DFT results

HSE06 (partly with r2SCAN force constants) + T-matrix and Boltzmann transport run on 4H-SiC, substitutional zinc on the silicon site (Zn_Si), 4H polytype, Si(h) site, q = -2, no phonon-carrier scattering, defect concentration 1×10²⁰ cm⁻³, T = 300 K, RTA (remark: the same calculation in r2SCAN missed its lab check on dopants that give free carriers; the defect's scattering is probably a little low; from a small supercell, whose images affect the defect strongly) finished: phonon frequency at 50% cumulative lattice thermal conductivity = 2.6 THz, phonon mean-free-path threshold below which 50% of heat conduction occurs = 1900 nm
HSE06 run on a-La2O3/a-HfO2 stack, O atom (bonded to 1 Hf at 1.92 Å and 2 La at 2.28 to 2.33 Å; 0.9 Å into the amorphous HfO2 from the interface) in a stack (remark: one small model of the interface) finished: IAO-derived net atomic charge q(O) in the ground state = -0.66 e
PBEsol run on wurtzite AlN with Lu on 16.7% of the cation sites, (0001) film at +2% biaxial strain, one quasi-random Al40Lu8N48 cell (remark: the same calculation in HSE06 missed its lab check) finished: computed VBM–CBM gap (counting any defect levels) = 3.18 eV
a collision-limit estimate on CCSD(T)//PBE0-D3(BJ) run on the gas-phase reaction CaI2 → CaI + I (remark: not checked against measurements) finished: common logarithm of an upper bound on the high-pressure-limit rate constant in s⁻¹ at 200 °C = -22.3, common logarithm of an upper bound on the high-pressure-limit rate constant in s⁻¹ at 300 °C = -15.6, common logarithm of an upper bound on the high-pressure-limit rate constant in s⁻¹ at 400 °C = -10.8
ωB97M(2) with measured sublimation enthalpies run on reaction Ru(CH2CHCHCH2)(PhEt)(g) + 24 H2O(g) → Ru(s) + 12 CO2(g) + 32 H2(g), PhEt: ethylbenzene (remark: the same calculation in ωB97M-V missed its lab check) finished: enthalpy change of the reaction at 298 K = 9.38 eV
optB88-vdW//rev-vdW-DF2 run on SiF3I* on Si-terminated C54-TiSi2(111) (remark: the same calculation in rev-vdW-DF2 missed its lab check on binding energies) finished: harmonic Gibbs free energy of adsorption at 10 Pa and 200 °C = 0.81 eV, harmonic Gibbs free energy of adsorption at 10 Pa and 300 °C = 1.05 eV, harmonic Gibbs free energy of adsorption at 10 Pa and 400 °C = 1.29 eV
LAK on r2SCAN geometries run on amorphous multicomponent oxide with In, Ga and Zn cations in a mole ratio of 2:1:1, Zn atom (bonded to 4 O at 1.92 to 2.13 Å), quenched sample no. 6, free of defects (remark: such values missed their lab check; a learned potential made the glass; the sign means little, as η is near 1) finished: nuclear quadrupole coupling constant C_Q of ⁶⁷Zn = 27.2 MHz
LDA run on RP-structured Sr2TiO4, (001)-oriented film under +2% biaxial strain, space group I4/mmm, axes of the ideal Ruddlesden-Popper cell with a ≤ b (remark: not checked against measurements) finished: a-axis lattice constant = 3.911 angstrom, lattice parameter b = 3.911 angstrom, unit-cell edge length c = 12.221 angstrom, cell volume per formula unit = 93.47 Å³, mean bridging-anion bond angle between neighbouring octahedra = 180.0 deg
r2SCAN run on amorphous InGaZnO4 of low density (4.75 g/cm³), In atom (bonded to 4 O and 1 H; to 5 O without the defect; 1.99 Å from the defect) at an O vacancy holding one H (charge +1; as H on metal; the missing O was bonded to 2 In and 1 Ga; nearest metals Ga at 1.9 Å, In at 2.1 Å, In at 2.5 Å, Ga at 3.3 Å and In at 3.7 Å) (remark: such values missed their lab check, which had only other elements; a learned potential made the glass) finished: ¹¹⁵In quadrupolar coupling constant C_Q = 296 MHz, η_Q = 0.74
r2SCAN-D4//ωB97X-D3(BJ) run on dipolar dissociation (DD) channel e⁻ + La(SH)3 → [SH]⁻ + [La(SH)2]⁺ + e⁻ (gas phase) (remark: not checked against measurements) finished: 0 K thermochemical limit for the reaction = 7.38 eV
ωB97M-V//ωB97X-D3(BJ) run on gas-phase dissociative ionization e⁻ + RhCp(C2Me2)(CO) → RhCp(CO) + MeC≡CMe⁺ + 2 e⁻, C2Me2: 2-butyne (remark: not checked against measurements; a ground state's spin is unsure) finished: 0 K thermochemical limit for the reaction = 10.97 eV
CCSD(T)//ωB97X-D3(BJ) run on gas-phase dissociative ionization e⁻ + tBuCOOH → (CH3)3CCO⁺ + OH + 2 e⁻, parent molecule: pivalic acid finished: 0 K thermochemical limit for the reaction = 11.03 eV
ωB97M-V/SMD//B3LYP-D4 run on hydrolytic silicon–silicon bond rupture facilitated by ethane-1,2-diamine in a SiH(SiH3)2-SiH3 cluster representing silicon in aqueous medium, associative pathway, 3 additional explicit waters, etchant concentration 1 mol/L (remark: this method missed its lab check; the change with temperature is unreliable) finished: ΔG‡(80 °C, largest rise from reactants or any earlier minimum) = 91.4 kJ mol⁻¹, lg(k/s⁻¹) per bond from Eyring theory at 80 °C and c(etchant) = 1 mol/L = -0.6
vdW-DF2 run on SiHMe3 adsorbed on Ir(111), with a quarter layer of O in fcc hollows (2×2), molecular adsorbate, areal density 0.98 nm⁻² (remark: not checked against measurements; at best metastable, as a reacted form is lower in r2SCAN+rVV10) finished: adsorption energy (negative if bound) = -0.95 eV
r2SCAN on PBEsol geometries run on cubic Mo in Im-3m, mixed 1/2⟨111⟩ dislocation (character angle 71°) with an O interstitial, 1/2⟨111⟩(110) slip system, dislocation line along ⟨111⟩, one defect every 8.1 Å along the dislocation (remark: this method missed its lab check in other metals) finished: defect–dislocation binding energy, positive for attraction = 2.22 eV
r2SCAN run on amorphous multicomponent oxide with In, Ga and Zn cations in a mole ratio of 2:1:2, O atom (bonded to 2 In and 2 Zn; 2.79 Å from the defect) at an O vacancy (charge +2; the missing O was bonded to 2 In and 2 Zn; nearest metals Zn at 1.8 Å, In at 2.3 Å, Zn at 2.9 Å, In at 2.9 Å and Zn at 3.2 Å) (remark: not checked against measurements; a learned potential made the glass; without the cell's charged background, about 0.2 eV higher per unit of positive charge; with the core hole its sign may differ) finished: initial-state oxygen 1s core-electron binding energy minus its mean value in the film without defects = 0.13 eV, initial-state oxygen 1s core-electron binding energy minus that of the same atom without the defect = -0.03 eV
RPA@PBEsol//r2SCAN+rVV10 run on RuO4 on Si(111) terminated by one H atom per surface Si atom, molecular adsorbate, areal density 0.87 nm⁻² (remark: not checked against measurements; at best metastable, as a reacted form is lower in r2SCAN+rVV10; a bond of the surface opens) finished: adsorption energy (negative if bound) = -2.70 eV
r2SCAN+rVV10//rev-vdW-DF2 run on MoOBr4* dissociation to MoOBr3* and Br* on the Mo/N termination of β-Mo2N(001) (remark: the same calculation in rev-vdW-DF2 missed its lab check) finished: E_a from the adsorbed reactant = 0.01 eV, TS energy vs. gas-phase reactant = -7.16 eV
HSE06 on r2SCAN+rVV10 geometries run on m-Hf0.5Zr0.5O2 (100) slab in vacuum (P21/c, 6 cation layers), alternating Hf/Zr planes, (1×2) surface cell, no adsorbates (remark: this method missed its lab check; the k-mesh can miss a band edge) finished: ionization energy from the bulk VBM averaged over both surfaces = 8.57 eV
r2SCAN molecular dynamics run on rearranged form of amorphous Si3N4 with NH2 and NH, one impact of a neutral 25 eV Ar atom, incident along the normal, aimed at a point 0.1 Å from the highest Si atom, on a line that passes 0.60 Å from H 0.7 Å above the top and 0.66 Å from N at the top, slab at 0 K, depths below the host's highest atom, negative above it (remark: the total energy wasn't well conserved; one trajectory, not a mean; a learned potential made the glass) finished: potential energy change ΔV at 215.2 fs along the trajectory = 12.17 eV, potential energy change ΔV at 337.1 fs along the trajectory = 8.93 eV
RPBE run on C in Fd-3m, in uniaxial strain normal to (100), lateral lattice held finished: true tensile stress at 1.2% strain = 12.2 GPa, true tensile stress at 3% strain = 29.7 GPa, true tensile stress at 6% strain = 56.9 GPa, true tensile stress at 9% strain = 81.9 GPa, true tensile stress at 12% strain = 104.6 GPa, true tensile stress at 15% strain = 125.2 GPa
ωB97X-D3(BJ) run on gaseous Al(OOSi(OSiH3)3)(CH3CH(CH3)O)(CH3) finished: dipole moment μ = 2.98 D
transition-state theory on rev-vdW-DF2//r2SCAN+rVV10 run on amorphous SiO2 with 4.1 OH/nm², reaction [CH3O3S]* + MoCl5 → Cl* + [CH3O3S]MoCl4 at a full inhibitor layer of methanesulfonic acid (bound by MeSO3H + OH* → CH3SO3* + H2O; 3.4 per nm²), surface cell area 1.45 nm², p = 10 Pa (remark: not checked against measurements; a structure isn't fully relaxed; from a constrained structure, not a true saddle; one patch of a glass that a learned potential made; the slab has a lower form; with estimated vibrations) finished: E_a(from adsorbed state, 400 °C) in the Arrhenius rate law = 1.18 eV, log10[k(400 °C)/s⁻¹] for the adsorbed precursor state reacting = 4.3, lg(k_rev/s⁻¹), T = 400 °C = 5.9, log10 of the probability of reaction per gas-surface collision at 400 °C = -9.1
BEEF-vdW on rev-vdW-DF2 geometries run on clean monoclinic WO3(001), ordered monolayer of the sulfonic acid C8H18O3S (R-SO3H → RSO3* + H*, R = octyl, H* on a surface anion) (remark: not checked against measurements; a small difference, which magnifies errors; at one density or more, protons moved, so the layer isn't quite the equation's product) finished: incremental reaction energy per added molecule (1.84 → 3.69 nm⁻², negative if exothermic) = -1.1 eV
CCSD(T)//ωB97X-D3(BJ) run on dipolar dissociation (DD) channel e⁻ + SiH2(NH2) → [NH2]⁻ + [SiH2]⁺ + e⁻ (gas phase) (remark: not checked against measurements) finished: 0 K thermochemical limit for the reaction = 11.79 eV
B3LYP-D4/C-PCM with no outer waters run on [Zn(HO2)3(H2O)2]- (solvent: water), trigonal bipyramidal, singlet, ligand bound by 3 O, protonated at O ×3; ligand, in any protonation state: peroxide finished: bond length r(O-H) at the H bearing the most positive charge = 0.970 angstrom, E_ZPE = 259.4 kJ mol⁻¹, coordination number of the Zn center = 5
rev-vdW-DF2//r2SCAN+rVV10 run on bare TiN(100), MoCl5 adsorbed on a full inhibitor layer of 3-hexyne (bound by hexyne → C6H9* + ½ H2; 2.8 per nm²), 1.78 nm² cell (remark: not checked against measurements) finished: adsorption energy for molecular (undissociated) adsorption, negative if favourable = -1.98 eV
r2SCAN on HSE06 geometries run on alpha-Al2O3, vacancy–germanium defect pair (V_O–Ge_Al), charge -2, spin 1/2, about C1 symmetry, nucleus: O with 4 Al at 1.84 to 2.19 Å, 3.3 Å from the atom with the most spin finished: ¹⁷O quadrupole coupling constant = 2.17 MHz, atomic spin population (Voronoi partitioning) = 0.042 electrons
rev-vdW-DF2 run on SiHF adsorbed on Si-terminated ZrSi2(021) (axes c < a < b) finished: q_Bader(ads) = -0.05 e, work function change upon adsorption at one adsorbate per 0.92 nm² = 0.06 eV, highest unscaled harmonic adsorbate frequency ω_max = 2100 cm-1
HSE06 run on 2H-MoSe2, substitutional bromine on the selenium site (Br_Se) (remark: this method missed its lab check) finished: (0/+1) charge transition level above the VBM = 0.93 eV, (0/+1) charge transition level below the CBM = 0.48 eV
r2SCAN run on hexagonal Mg3Pd in P6_3cm, r2SCAN-relaxed structure finished: v_F (Fermi-surface average) = 7.61 ×10⁵ m/s
ωB97M-V//r2SCAN+rVV10 run on fivefold site of GaF3(01-12), reaction Ga(acac)* + F* + Hacac(g) → Ga(acac)2* + HF(g) at a top Ga atom (originally bonded to 5 F), 2.01 nm² surface cell (remark: not checked against measurements; a state may be metastable) finished: reaction energy of the ligand uptake step = -0.06 eV